Within MACE-MPA-0 (machine-learned potential), the (11-20) face of NiAs-type CrSb (P63/mmc, hexagonal) (5.9 Å film) is found to have an E_surf of 1.0 J m-2.

The (010) face of Hf4ZrN5 (Immm, orthorhombic) (9.1 Å film) was studied in DFT (r2SCAN) (remark: doubtful: it includes the strain energy of another functional's geometry), where its E_surf equals 1.7 J m-2.

The (110) face of RbBr (Pm-3m, cubic) (22.4 Å film) was studied in DFT (LDA), where its E_surf equals 0.2 J m-2.

Within PET-OMat-S (machine-learned potential), the (110) face of FeSb2 (Pnnm, orthorhombic) (8.6 Å film) is found to have an E_surf of 0.9 J m-2.

Within DFT (PBEsol), the (10-10) surface of Ti (P6/mmm) (10.6 Å film) (remark: doubtful: it includes the strain energy of another functional's geometry) is found to have an E_surf of 2.6 J m-2. Experimentally, Ti (P63/mmc) has a mean surface energy of 1.7 J/m².

The (0001) surface of Mo3InSe3 (P63/m) (11.2 Å film) was studied in PET-MAD-S 1.6 (machine-learned potential), where its E_surf equals 1.0 J m-2.

The (11-20) face of HfWN2 (P-6m2, hexagonal) (7.3 Å film) was studied in PET-OMAD-S (machine-learned potential), where its E_surf equals 2.4 J m-2.

Within SevenNet-l3i5 (machine-learned potential), the (0001) face of akimotoite (MgSiO3) (R-3, rhombohedral) (9.1 Å film) is found to have an E_surf of 1.0 J m-2.

Within PET-OMat-S (machine-learned potential), the (001) surface of NaLiV2O6 (C2/c) (5.4 Å film) is found to have an E_surf of 0.4 J m-2.

Within PET-OMAD-S (machine-learned potential), the (11-20) face of CdGeN2 (P3m1, trigonal) (4.9 Å film) is found to have an E_surf of 0.9 J m-2.

Within DFT (LDA), the (100) surface of Pt2GeSi (Pmn21) (5.4 Å film) is found to have an E_surf of 1.6 J m-2.

Within SevenNet-l3i5 (machine-learned potential), the (11-20) surface of GaAlAs2 (P3m1) (4.0 Å film) is found to have an E_surf of 0.5 J m-2.

Within r²SCAN+rVV10, the (11-20) face of ZnHgTe2 (R3m, rhombohedral) (4.5 Å film) is found to have an E_surf of 0.3 J m-2.

Within DFT (LDA), the (010) surface of ZrAs2 (Pnma) (7.3 Å film) is found to have an E_surf of 1.5 J m-2.

Within DFT (r2SCAN), the (010) surface of Pb3Se2Te (C2/c) (19.8 Å film) is found to have an E_surf of 0.4 J m-2.

The (100) face of BaSrZr2O6 (I-42m, tetragonal) (5.8 Å film) was studied in SevenNet-0 (machine-learned potential), where its E_surf equals 0.8 J m-2.

The (100) face of ThCr2Si2-type YIr2Si2 (6.0 Å film) was studied in DFT (r2SCAN), where its E_surf equals 2.2 J m-2.

The (11-20) surface of NiCuAl3 (P3m1) (8.1 Å film) was studied in DFT (LDA) (remark: doubtful: it includes the strain energy of another functional's geometry), where its E_surf equals 1.6 J m-2.

Within DFT (PBE), the (001) surface of TiSiO4 (P21) (4.8 Å film) (remark: doubtful: it includes the strain energy of another functional's geometry) is found to have an E_surf of 1.2 J m-2.

The (11-20) face of HgMg3S2Se2 (P3m1, trigonal) (8.3 Å film) was studied in DFT (r2SCAN), where its E_surf equals 0.5 J m-2.

Within DFT (PBEsol), the (11-20) face of WMo2N3 (P-6m2, hexagonal) (8.5 Å film) is found to have an E_surf of 2.2 J m-2.

Within SevenNet-l3i5+D3(BJ) (machine-learned potential), the (10-10) face of wurtzite CdS (P63mc, hexagonal) (10.7 Å film) is found to have an E_surf of 0.5 J m-2.

Within rigid-ion Morse (force field), the (110) surface of ZrSiO4 (I41/amd) (9.3 Å film) is found to have an E_surf of 2.3 J m-2.

Within PET-OMAD-S (machine-learned potential), the (11-20) face of ZnSnN2 (P-6m2, hexagonal) (3.7 Å film) is found to have an E_surf of 1.1 J m-2.